Simulation summary

## CsGdSeS in P2/m
r2SCAN meta-GGA results
Debye temperature from elastic constants: 223.2 K

## ScIn₂S₄ in No. 74
DFT (PBEsol) results
cell volume per atom: 22.9 Å³/atom

## PbSrCrSnO₆ in No. 216, at the lattice parameters of BaSrCrSnO₆
PBEsol+DMFT results
largest paramagnetic-state d-shell local moment at long times: 1.990 μB
max. instantaneous d moment: 2.321 μB

## S (sulphur) in No. 148, 1.5 GPa
HSE06+D3 results
remark: doubtful
electron effective mass m*: 0.93 mₑ

## C₈O₄S₂ in No. 58, at the lattice parameters of C₈O₄Se₂
HSE06+D3 results
remark: doubtful: it relaxed to a cell whose proportions differ from the given one's by over 8%
theoretical VBM–CBM gap: 2.40 eV

## TiAl₂ in No. 59, (001)-plane biaxial strain: -1.5%
rSCAN results
DOS within ~0.2 eV of EF: 0.660 states/eV per atom

## NaLaIn₂I₆ in No. 146, -4.5% strain along the [0001] axis, no transverse cell relaxation
HSE06 hybrid DFT results
average nearest-neighbour interatomic distance: 3.216 angstrom
smallest first-neighbour distance of sodium: 3.167 angstrom
longest Na–neighbour distance in the first coordination sphere: 3.264 angstrom

## Cd₂GeSiP₄ in No. 82
DFT (PBEsol) results
directionally averaged hole effective mass (harmonic mean): 0.234 mₑ

## TiNi₅ in No. 12
MEAM (force field) results
lowest zone-center optical phonon frequency (negative if imaginary): 155.6 cm-1

## Zr₂S₃Se in No. 42
rVV10 results
heat of formation: -1.27 eV/atom

## Ga2Si2S7 in C2/m
SevenNet-0 (machine-learned potential) results
cell volume per atom: 22.6 Å³/atom

## CsPbBr₃ (cesium lead tribromide) in No. 127, -2% strain applied along the [001] axis
r²SCAN+D3(BJ) results
remark: doubtful: the result may have an error that comes from the set-up or the analysis
electron effective mass m*: 0.27 mₑ